DFT results

Q: What does WC give for Sr3MgNb2O9 in P-3m1 (+0.5% uniaxial strain along [11-20]) (remark: doubtful)?
A: The directional harmonic mean hole mass ⟨1/mh*⟩⁻¹ is 1.237 m_e.

Q: What does GGA-PBEsol give for Mn3InN in Pm-3m?
A: The average volume per atom is 11.2 Å³/atom.

Task: estimate the SevenNet-l3i5 (machine-learned potential) result for Hg2Mn4Se5Te in P3m1.
Answer: average volume per atom 28.5 Å³/atom

Q: What does GGA-PBEsol give for Li6SbBi in R-3m?
A: The electron effective mass is 0.33 m_e.